{"formula": "monoclinic Al3Sc2YN6", "sg": "P2/m, monoclinic", "xc": "PBEsol", "mean atomic volume [Å³ per atom]": 11}
{"formula": "trigonal Cu6BrF2I3", "sg": "P31m, trigonal", "xc": "LAK", "remark": "doubtful: the gap is so narrow that the bands may be crossed or inverted", "computed band gap [eV]": 0.1}
{"formula": "orthorhombic KI", "sg": "Immm, orthorhombic", "case": "substitutional S impurity at the I site, -2.25% (110) epitaxial strain, dopant fraction 1/16", "xc": "PBEsol", "remark": "doubtful", "maximum site-projected spin moment [μB]": 0.426}
{"formula": "monoclinic ordered Sc1.5Al0.5BN3", "sg": "Cm, monoclinic", "xc": "PBEsol", "remark": "doubtful", "directional harmonic mean hole mass ⟨1/m_h*⟩⁻¹ [m₀]": 1.624}
{"formula": "rhombohedral MoSnCu2S6", "sg": "R3, rhombohedral", "case": "neutral Mo-on-Cu antisite (3-fold site), 30-atom host supercell", "xc": "PBE", "average nearest-neighbor outward relaxation at the defect site [Å]": -0.176, "maximum atomic displacement in the host lattice [Å]": 1.245}
{"formula": "CoNi2Si6", "sg": "P-3m1", "case": "(10-10) surface, 6.6 Å film", "xc": "LDA", "work function [eV]": 4.9}
{"formula": "epsilon-InAu3", "case": "(100) slab, 9.4 Å slab", "xc": "PBE", "electronic density of states near the Fermi level (within about 0.2 eV) [states/eV per atom]": 0.399}
{"formula": "WGeSi", "sg": "I4mm", "case": "(110) surface, 18.4 Å film", "xc": "PBE", "remark": "doubtful: it includes the strain energy of another functional's geometry", "γ_surf [J m-2]": 1.9}
{"formula": "rhombohedral AlInMgO4", "sg": "R3m, rhombohedral", "case": "neutral Mg vacancy, 28-atom host supercell", "xc": "PBEsol", "computed width of the largest electronic gap close to E_F [eV]": 2.306, "computed gap between the highest occupied and lowest unoccupied levels [eV]": 0.000}
{"formula": "hexagonal TaN", "sg": "P6_3/mmc, hexagonal", "case": "(10-10) slab, 5.0 Å slab", "xc": "PBEsol", "γ_surf [J m-2]": 2.4}
{"formula": "TaGeSi", "sg": "Fdd2", "case": "(010) surface, 4.4 Å film", "xc": "LDA", "electronic density of states near the Fermi level (within about 0.2 eV) [states/eV per atom]": 0.575}
{"formula": "monoclinic AlGa3In2Sb4As2", "sg": "Cm, monoclinic", "xc": "PBE", "remark": "doubtful: it includes the strain energy of another functional's geometry", "enthalpy of mixing ΔH_mix from the Cm end members In2Ga3AlAs6 and In2Ga3AlSb6 [meV per atom]": 28.43}
{"formula": "tetragonal ordered W0.5Mo0.5O3", "sg": "P4mm, tetragonal", "case": "neutral interstitial Mo, 32-atom simulation cell, -1.5% equibiaxial strain parallel to (001)", "xc": "PBE", "remark": "doubtful: the moment doesn't fit the electron count, so bands are partly filled on this k-mesh", "computed width of the largest electronic gap close to E_F [eV]": 0.352, "computed gap between the highest occupied and lowest unoccupied levels [eV]": 0.000}
{"formula": "PtPdGeSi", "sg": "Pmn21", "case": "(100) surface, 5.4 Å film", "xc": "PBEsol", "work function [eV]": 4.7}
{"formula": "rhombohedral ScSbSe2Te", "sg": "R3m, rhombohedral", "case": "2D form, 3L", "xc": "PBE+D3(BJ)", "average nearest-neighbor distance ⟨d_NN⟩ [Å]": 2.795, "out-of-plane distance between the outermost atoms [Å]": 25.95, "average interlayer spacing [Å]": 9.612}
{"formula": "hexagonal Fe3Re", "sg": "P6_3/mmc, hexagonal", "xc": "PBEsol", "mean atomic volume [Å³ per atom]": 11}